{"compound": "La2PtZn4Ga3", "space_group": "P-4m2", "method": "r²SCAN", "reflectance (450 nm) [%]": 52, "reflectance (550 nm) [%]": 58, "reflectance (633 nm) [%]": 58, "reflectance (650 nm) [%]": 58}
{"compound": "LaAuZn2", "space_group": "Amm2, No. 38", "method": "r²SCAN", "reflectance (450 nm) [%]": 59, "reflectance (550 nm) [%]": 60, "reflectance (633 nm) [%]": 62, "reflectance (650 nm) [%]": 62}
{"compound": "CaNi3B2", "space_group": "P6422", "method": "r²SCAN", "reflectance (450 nm) [%]": 44, "reflectance (550 nm) [%]": 54, "reflectance (633 nm) [%]": 55, "reflectance (650 nm) [%]": 54}
{"compound": "Ba2MgPt3Sb4", "space_group": "P-4m2, No. 115", "method": "r2SCAN+rVV10", "reflectance (450 nm) [%]": 37, "reflectance (550 nm) [%]": 39, "reflectance (633 nm) [%]": 36, "reflectance (650 nm) [%]": 37}